Q: What does PBEsol ΔSCF on r2SCAN+rVV10 geometries give for a C atom (in C2H5Zn; bonded to 3 H and C) of reacted ZnEt2 (split into C2H5Zn (on O) and C2H5 (on Al)) on pristine α-Al2O3(0001) (coverage 0.73 per nm²) (remark: its lab check passed, but had no case like this; other products may be lower)?
A: The C 1s XPS binding energy referred to the vacuum level of the surface before adsorption and calibrated to a single measured peak is 290.58 eV.

Task: estimate the r²SCAN result for O-deficient, Mg-doped monoclinic HfO2 (P21/c), 3.12% of cation sites holding Mg and 1.56% of O sites empty for charge neutrality (clamped to the polar phase's (111) plane at +2% biaxial strain, in its own lowest orientation, one quasi-random Hf31MgO63 cell) (remark: not checked against measurements).
Answer: minimum pseudocubic lattice parameter 4.953 angstrom, intermediate pseudocubic lattice parameter 5.114 angstrom and long-axis lattice parameter of the pseudocubic cell 5.307 angstrom

Task: estimate the r2SCAN+rVV10 result for polar orthorhombic (Pca21) ZrO2 with Y on 6.25% of the cation sites and compensating vacancies on 1.56% of the O sites ((111) film at -2% biaxial strain, one quasi-random Zr30Y2O63 cell).
Answer: effective number of nearest neighbors of Y 6.4, average bond length of Y 2.245 angstrom, effective number of nearest neighbors of Zr 6.7, average bond length of Zr 2.131 angstrom, effective number of nearest neighbors of O 3.4 and average bond length of O 2.134 angstrom

Q: What does r²SCAN give for orthorhombic NbPdSi in Pnma, no. 62 (r2SCAN structure, axes b < a < c)?
A: The ballistic-limit conductance per cross-sectional area, current crossing the (001) plane is 0.415 ×10¹⁵ S/m², the ballistic-limit conductance per cross-sectional area, current crossing the (100) plane is 0.405 ×10¹⁵ S/m², the ballistic-limit conductance per cross-sectional area, current crossing the (010) plane is 0.390 ×10¹⁵ S/m², the ballistic-limit conductance per cross-sectional area, current crossing the (110) plane is 0.386 ×10¹⁵ S/m², the ballistic-limit conductance per cross-sectional area, current crossing the (101) plane is 0.417 ×10¹⁵ S/m² and the ballistic-limit conductance per cross-sectional area, current crossing the (011) plane is 0.385 ×10¹⁵ S/m².

Q: What does LC-ωPBE-D3(BJ)/SMD//B3LYP-D4 with no outer waters and a literature proton hydration energy give for the aqueous half-reaction [Mn(OH)2(H2O)4]⁺ + e⁻ ⇌ [Mn(OH)2(H2O)3] + H2O (remark: the same calculation in ωB97M-V/SMD missed its lab check; the method's mean absolute error on like measurements is 0.44 V)?
A: The E° vs SHE is 0.42 V.

Task: estimate the a collision-limit estimate on ωB97M(2)//PBE0-D3(BJ) with Lindemann falloff result for the gas-phase reaction NbCl4 → NbCl3 + Cl (remark: not checked against measurements).
Answer: common logarithm of an upper bound to k in s⁻¹ at 300 °C, N2 bath gas at 100 Pa -19.7

Task: estimate the CCSD(T)//ωB97X-D3(BJ) result for gaseous TeI3 (name: tellurium triiodide) (remark: not checked against measurements).
Answer: ionization energy without geometry relaxation 7.75 eV, adiabatic ionization potential 7.19 eV and electron affinity (adiabatic) 3.78 eV

Task: estimate the ωB97M-V//ωB97X-D3(BJ) result for the dissociation of an isolated GeF4 molecule into GeF3 and F⁻ upon capture of a free electron (remark: not checked against measurements).
Answer: thermochemical onset at 0 K 1.86 eV

Q: What does harmonic transition-state theory on r2SCAN+rVV10//rev-vdW-DF2 give for Co(CO)3* dissociation into Co(CO)2* and CO* on Co(0001) (remark: the same calculation in rev-vdW-DF2 missed its lab check on barriers; a ligand is bound by another atom than usual; the program warned about an electronic state)?
A: The decadic logarithm of the forward rate coefficient in s⁻¹ at 200 °C is 9.2, the decadic logarithm of the forward rate coefficient in s⁻¹ at 300 °C is 9.8 and the decadic logarithm of the forward rate coefficient in s⁻¹ at 400 °C is 10.2.

Task: estimate the PBEsol (partly with r2SCAN force constants) + T-matrix and Boltzmann transport result for a substitutional C impurity at the P site in zinc-blende InP (charge -1, no free-carrier scattering) (remark: the same calculation in r2SCAN missed its lab check on dopants that give free carriers; the defect's scattering is probably a little low).
Answer: 300 K lattice thermal conductivity at a defect density of 1E17 cm-3 51.1 W/mK, kL (300 K, defect conc. 1e18 cm⁻³) 50.7 W/mK, kL (300 K, defect conc. 1e19 cm⁻³) 47.5 W/mK, lattice contribution to the thermal conductivity at room temperature with 1 × 10²⁰ defects per cm³ 33.3 W/mK and phonon thermal conductivity at room temperature and a defect density of 1 × 10²¹ cm⁻³ 16.9 W/mK

Q: What does r²SCAN give for GaN, layered hexagonal, buckling suppressed by constraint, In dopant on 25% of cation sites (stress-free, one quasi-random Ga36In12N48 cell) (remark: not checked against measurements)?
A: The lattice parameter a is 3.403 angstrom and the lattice constant c is 4.848 angstrom.

Q: What does transition-state theory on ωB97M(2)//PBE0-D3(BJ) give for the gas-phase reaction Ta(vinyl)F4 → TaHF4 + C2H2 (remark: not checked against measurements)?
A: The lg(k∞/s⁻¹) at T = 200 °C is -8.9, the lg(k∞/s⁻¹) at T = 300 °C is -5.0 and the lg(k∞/s⁻¹) at T = 400 °C is -2.3.

Task: estimate the RPBE//rev-vdW-DF2 result for loss of one H atom from adsorbed CH2CH to the surface, forming CH2C* and H*, on Si-terminated CoSi2(111).
Answer: energy barrier for the surface reaction from the adsorbed initial state 1.10 eV

Task: estimate the LAK on r2SCAN geometries result for an In atom (bonded to 5 O at 2.09 to 2.27 Å) (the higher in coupling of 2 such) in amorphous indium gallium zinc oxide with an atomic ratio of In:Ga:Zn = 2:2:1 (defect-free, quenched sample 7) (remark: such values missed their lab check, which had only other elements; a learned potential made the glass).
Answer: QCC C_Q for In-115 323 MHz

Task: estimate the LC-ωPBE-D3(BJ)/SMD//B3LYP-D4 result for the aqueous cleavage of the Al-O bond of Al(OH)2(H2O)-OSi(OH)3 (a cluster model of a silicate of Al) by oxalic acid (3 further explicit waters, etchant at 1 mol/L, a path on which the metal first binds the new group) (remark: this method missed its lab check; the change with temperature is unreliable; the metal has fewer neighbors than in many solids, so may react far more easily than its film; the metal may hold too few waters; ωB97M-V's barriers on metals are below measured ones; forms with a further bridge, which can be much lower, were left out).
Answer: log10(k_Eyring/s⁻¹) per bond at 80 °C with 1 mol/L etchant 4.4

Q: What does r2SCAN+rVV10 on rev-vdW-DF2 geometries give for an ordered monolayer of the carboxylic acid C5H10O2 (R-COOH → RCOO* + H*, R = butyl, H* on a surface anion) on (-111) face of bare monoclinic HfO2 (2.29 molecules per nm², 1 per cell) (remark: not checked against measurements)?
A: The SAM formation energy per molecule vs the unfunctionalized surface and gas-phase precursor (negative if exothermic) is -3.22 eV.

Q: What does scalar-relativistic ωB97M-V give for an isolated pair of neutral B and Bi atoms (lowest electronic state found, head-on collision, by centre-of-mass energy) (remark: not checked against measurements; lacks spin-orbit coupling, which matters here)?
A: The distance of closest approach at 1 eV is 1.658 angstrom, the distance of closest approach at 3 eV is 1.557 angstrom, the distance of closest approach at 10 eV is 1.376 angstrom, the distance of closest approach at 30 eV is 1.151 angstrom and the distance of closest approach at 100 eV is 0.881 angstrom.

Q: What does HSE give for a substitutional N impurity at the O site adjacent to a substitutional F impurity at the O site in rock-salt MgO (in its lowest form at each charge) (remark: the pair may not be bound; not checked against measurements)?
A: The relaxation volume ΔV_rel of the +2 charge state, Fermi energy at the valence band edge is 7.8 Å³ and the relaxation volume in charge state +2 with the Fermi level at the conduction band minimum is 28.5 Å³.

Q: What does PBE0-D3(BJ)//ωB97X-D3(BJ) give for ion-pair production in the gas phase (e + SbFBr → SbBr⁺ + F⁻ + e) (remark: not checked against measurements)?
A: The thermochemical onset at 0 K is 9.24 eV.

Task: estimate the r²SCAN result for tetragonal ScAg2 in I4/mmm, no. 139 (r2SCAN structure).
Answer: ballistic-limit conductance per cross-sectional area, current crossing the (001) plane 0.414 ×10¹⁵ S/m², ballistic-limit conductance per cross-sectional area, current crossing the (100) plane 0.439 ×10¹⁵ S/m², ballistic-limit conductance per cross-sectional area, current crossing the (110) plane 0.482 ×10¹⁵ S/m², ballistic-limit conductance per cross-sectional area, current crossing the (101) plane 0.452 ×10¹⁵ S/m² and ballistic-limit conductance per cross-sectional area, current crossing the (111) plane 0.474 ×10¹⁵ S/m²

Q: What does r2SCAN+rVV10 give for ZrO2:(Sc,F) in the polar Pca2₁ phase, 12.5% cation-site Sc and 6.25% anion-site F (stress-free, one quasi-random Zr28Sc4O60F4 cell)?
A: The effective number of nearest neighbors of F is 2.9 and the average bond length of F is 2.225 angstrom.

Task: estimate the LAK on r2SCAN geometries result for a Zn atom (bonded to 3 O; to 4 O without the defect; 1.48 Å from the defect) at an O vacancy holding one H (charge -1; as H on metal; the missing O was bonded to 1 In and 3 Zn; nearest metals Zn at 1.5 Å, Zn at 1.7 Å, Zn at 1.8 Å, Zn at 2.6 Å and Zn at 2.9 Å) in a-InZnO (In:Zn = 1:3) (remark: such values missed their lab check; a learned potential made the glass; metals trap two of the electrons, and in HSE06 such forms are almost never as stable as charge +1).
Answer: electric quadrupole interaction constant C_Q(⁶⁷Zn) 14.5 MHz

Task: estimate the r²SCAN result for the bcc Mo(110) / 11 atomic planes of Ta-terminated rock-salt TaN(111) / bcc Mo(110) junction (listed from the bottom up, matched at 6:5:6 surface cells, strained by up to 0.9%, each crystal's close-packed rows turned from the last one's by 19° then 19°) (remark: this method missed its lab check; an idealized interface).
Answer: thermodynamic work of adhesion, upper molybdenum on TaN 5.22 J m-2

Q: What does r2SCAN+SOC + Boltzmann transport with a constant mean free path give for tetragonal Sr3Hg2 in P4/mbm, no. 127 (r2SCAN structure) (remark: the same calculation in r2SCAN missed its lab check; a lower, magnetic state may exist; the mean Hall coefficient's sign depends on the scattering that is assumed)?
A: The low-field Hall coefficient R0 for H ∥ a at T = 295 K is 2.10 ×10⁻¹⁰ m³/C, the weak-field ordinary Hall constant at 295 K for a c-axis field (positive if hole-like) is 0.777 ×10⁻¹⁰ m³/C and the low-field ordinary Hall constant at 295 K, averaged over field directions (positive if hole-like) is 1.66 ×10⁻¹⁰ m³/C.

Task: estimate the B2GP-PLYP-D3(BJ)//ωB97X-D3(BJ) result for gaseous SiF3(NH2) (name: aminotrifluorosilane) (remark: not checked against measurements).
Answer: ionization energy without geometry relaxation 11.43 eV and adiabatic ionization potential 10.62 eV

Q: What does ωB97M-V/C-PCM//B3LYP-D4 give for the solution reaction HF + Si(OH)3(OHf(OH)3) → SiF(OH)3 + Hf(OH)4 (solvent: water) (undissociated molecules at 1 mol/L in pure water, no explicit solvent) (remark: checked against only a few measurements)?
A: The change in Gibbs energy on reaction at 25 °C is -16.3 kJ/mol.

Q: What does DD-PBE0 on HSE06 geometries give for a substitutional Cl impurity at the N site in wurtzite AlN (charge +1, spin 1/2, about Cs symmetry, nucleus: Cl with 4 Al at 2.28 to 2.46 Å, part of the defect, 2.46 Å from the atom with the most spin) (remark: the isotropic part lacks core polarization)?
A: The ³⁵Cl isotropic HFCC is -0.46 MHz and the anisotropic ³⁵Cl hyperfine parameter b (A∥ = a + 2b) is 0.16 MHz.

Q: What does ωB97M-V/SMD//B3LYP-D4 give for the aqueous cleavage of the Si-O bond of Si(OH)3-OSiH3 (a cluster model of SiO2) by water (3 further explicit waters, in pure water, associative path) (remark: this method missed its lab check)?
A: The ΔG‡(25 °C, largest rise from reactants or any earlier minimum) is 85.5 kJ/mol and the log10 of the Eyring rate constant per bond (s⁻¹) in pure water at 25 °C is -2.2.

Q: What does scalar-relativistic LDA give for a two-atom system of uncharged Mg and Zn in free space (lowest electronic state found, classical scattering by the repulsive part of the potential, by centre-of-mass energy) (remark: not checked against measurements)?
A: The MTCS at 100 eV is 2.87 Å², the MTCS at 300 eV is 1.70 Å², the MTCS at 1000 eV is 0.818 Å² and the MTCS at 3000 eV is 0.375 Å².

Q: What does r²SCAN give for a Ga atom (bonded to 4 O; 2.71 Å from the defect) at interstitial H (charge -1; as H on metal; nearest metals Ga at 1.6 Å, Zn at 2.0 Å, Ga at 2.7 Å, Ga at 2.8 Å and Zn at 3.0 Å) in InGaZnO4 (amorphous, quench rate = 3 K/ps) (remark: such values missed their lab check; a learned potential made the glass; usually not the lowest form at this charge)?
A: The ⁷¹Ga NMR quadrupolar coupling parameter C_Q is 19.1 MHz and the η (EFG) is 0.04.

Task: estimate the ωB97X-D3(BJ) result for gaseous AlH3(NEtMe2)⁺ (doublet, cation of: (ethyldimethylamine)trihydridoaluminium (DMEAA)).
Answer: length of the shortest bond between central Al and ligand H 1.556 angstrom, longest Al–H distance from the central atom to a ligand 1.683 angstrom, distance between Al and N 1.936 angstrom, min ∠H-Al-H 54 °, largest angle subtended at Al by two H atoms 130 ° and minimum H-Al-N angle 106 °

Task: estimate the transition-state theory on optB88-vdW//r2SCAN+rVV10 result for the reaction Mo(CO)6 → Mo(CO)5* + CO at a full inhibitor layer of acetic acid (bound by AcOH + OH* → C2H3O2* + H2O; 3.4 per nm²), less one molecule per cell, on amorphous SiO2 with 4.1 OH per nm² (1.45 nm² cell, gas at 10 Pa) (remark: not checked against measurements; one patch of a glass that a learned potential made; the slab has a lower form; with estimated vibrations).
Answer: log10 of net reaction events per site per second at 150 °C, disregarding competing reactions -6.3, log10 of net reaction events per site per second at 250 °C, disregarding competing reactions -5.0 and log10 of net reaction events per site per second at 350 °C, disregarding competing reactions -4.1